Simulation summary

Calculations on Si on Al's site next to a vacancy of O in α-Al2O3 (space group R-3c) (charge -1, atom: O with 1 Si at 1.84 Å and 3 Al at 1.86 to 2.14 Å, 1.8 Å from the defect) with r2SCAN yield a ground-state Bader charge of O of -1.68 e and a change in O Bader charge relative to the perfect crystal of -0.01 e.